Computed values

formula	space group	system	theory	remark	result
vanadium carbide V3C2	Cmcm	-	PET-OMat-S (machine-learned potential)	without LO-TO splitting	highest phonon wavenumber at q = 0 (without LO–TO splitting) 765 cm⁻¹
HgSbTeI	Cm	(010) surface, 8.5 Å film	revTPSS	-	CBM depth below vacuum 4.02 eV
Y2IrAuC	P4/mmm	Ni substituting for Au, 25% Ni	optB86b-vdW	-	DOS within ~0.4 eV of EF 0.413 states/eV per atom
MgSc3Ir2	P4/mmm	-	PET-MAD-S 1.6 (machine-learned potential)	-	bulk modulus B0 73 GPa
lanthanum zinc nickel germanide LaZnNiGe2	I-4m2	(1 0 0)-oriented surface, 8.3 Å film	LDA	-	calculated band gap 0.00 eV
zirconium copper nitride Zr4CuN2	P2_1/m	-	r²SCAN	-	length of lattice vector a 3.317 Å; lattice parameter b 11.66 Å; lattice constant c 5.778 Å
lithium magnesium titanium oxide Li2MgTiO4	I-4m2	-	rigid-ion Morse (force field)	-	softest optical mode frequency at q = 0 (negative if unstable) -118.2 cm⁻¹
ordered Ta2W0.5Mo2.5	P4/mmm	-	GGA-PBEsol	-	softest optical mode frequency at q = 0 (negative if unstable) 49.32 cm⁻¹
Ba-Mg-Cd-Au compound Ba3MgCd3Au4	Cm	-	r²SCAN	-	mean atomic volume 27.2 Å^3/atom
Cd4Zn2S5Te	P3m1	Li substituting for Zn (next to 4 S), 1 in 6	HSE	-	calculated maximum gap around the Fermi energy 1.848 eV; calculated gap between the highest occupied and lowest unoccupied levels 0.000 eV
gold copper germanide Au3Cu2Ge	P4/mmm	(1 1 0)-oriented surface, 6.6 Å film	HSE	doubtful	work function φ 4.92 eV
YScFe2CGe2	Cm	(0 1 0)-oriented surface, 3.9 Å film	MACE-MPA-0 (machine-learned potential)	-	surface energy 1.55 J/m^2
Pd-Al compound Pd8Al	-	(001)-oriented slab, about 8 Å thick, with Si for the outermost Al	r²SCAN	-	calculated band gap 0.00 eV
MoPO4F	C2/c	-	WC	-	magnetic moment per atom 0.29 Bohr magnetons per atom
calcium rhodium indium germanide Ca3RhIn3Ge2	P-62m	(10-10)-oriented surface, 12.7 Å film	HSE	-	DOS within ~0.2 eV of EF 0.518 states/eV per atom
SnGe12Si3	P3m1	Sb substituting for Si (site 2 of 3), 1 in 9	r²SCAN	-	ΔE_sub 0.79 eV
MnCo2Ni12	C2/m	-	BLYP	doubtful: it includes the strain energy of another functional's geometry	ΔEf 0.02 eV per atom
calcium nickel silicide CaNi4Si6	I-42m	-	HSE	-	DOS within ~0.4 eV of EF 0.248 states/eV per atom
Mn-Pd-Al compound MnPd4Al5	P4/mmm	(1 1 0)-oriented surface, 6.4 Å film	r²SCAN	-	magnetic moment per atom 0.38 Bohr magnetons per atom
CsAg3Se2	C2/m	(100) surface, 22.8 Å film	r²SCAN	-	calculated Eg^dir 0.452 eV
cesium palladium antimonide Cs2PdSb2	Cmcm	(0 1 0)-oriented surface, 15.1 Å film	PBEsol+DMFT	-	largest persistent d-electron local moment in the paramagnet 0.008 μB; largest instantaneous d-electron local moment 0.634 μB
Ba-Ir-In compound BaIr2In9	P6/mmm	Ru dopant on an Ir site, 1 in 4	HSE	doubtful: it includes the strain energy of another functional's geometry	ΔE_sub 0.35 eV
Hf3Nb2C3N2	-	(110) film, about 9 Å thick (on the ordered crystal's own axes), with Ge for the outermost C	GGA-PBEsol	-	work function φ 4.51 eV
In3Ga2As4Sb	R3m	(11-20)-oriented surface, 6.4 Å film	r²SCAN	-	surface energy 0.53 J/m^2
tantalum niobium molybdenum carbide Ta4NbMo2C7	Cm	neutral Mo on the Ta site (site 3 of 4), 42-atom cell, from the pure elements	r2SCAN+SOC	-	E_f 1.44 eV
Pd-Cu-In compound Pd4Cu3In2	C2/m	(0 0 1)-oriented surface, 15.9 Å film	MACE-MPA-0 (machine-learned potential)	-	surface energy 1.22 J/m^2
LuAu4	I4/m	-	r²SCAN	-	ρ_calc 17.25 g/cm^3; average nearest-neighbor distance 2.955 Å; length of lattice vector a 6.691 Å; lattice constant c 4.139 Å; average bond length from Au to its 12 closest atoms 2.971 Å
Mg-Pd-Sn compound MgPd4Sn2	R-3m	(0001)-oriented surface, 7.2 Å film	GGA-PBEsol	-	work function φ 4.36 eV
Ti-Mo compound TiMo7	R-3m	neutral Ti vacancy, 32-atom cell, Ti-rich	r2SCAN+SOC	doubtful: it includes the strain energy of another functional's geometry	E_f 4.10 eV
Y3MgZnGa	Cm	-	r²SCAN	-	bulk modulus B0 59 GPa
rubidium lithium vanadium bromide Rb2LiVBr6	P-3m1	-	HSE	-	maximum site-projected spin moment 1.931 μB
In3As2P	Cmc21	-	HSE12s	doubtful: it includes the strain energy of another functional's geometry	mixing energy relative to InP and InAs in the P63mc structure 1.584 meV per atom